r2SCAN+rVV10 gives a C atom (in C2H6AlO3; bonded to 2 H, O and Al) of the adsorbed product of the step O-AlMe2* + O3 → O-AlMe(CH2-OOOH)* (earlier: AlMe3 monomer binds at O-H and loses Me as CH4) on α-cristobalite SiO2 (101) with silanol number α_OH = 4.9 nm⁻² (single silanols) (surface coverage 0.61 nm⁻²) (remark: the product may have lower forms) a C–H bond length of 1.10 angstrom, a C–O bond length of 1.46 angstrom, a C–Al bond length of 2.00 angstrom and a vertical distance above the highest heavy atom of the adsorbate-free surface of 2.3 angstrom.